## SiMe3(NHSiMe3) adsorbed on α-cristobalite SiO2(101) with 4.9 single silanols per nm², coverage 0.61 per nm², intact
ωB97M-V//r2SCAN+rVV10 results
remark: the same calculation in r2SCAN+rVV10 missed its lab check
electronic adsorption energy ΔE_ads, exothermic negative: -0.91 eV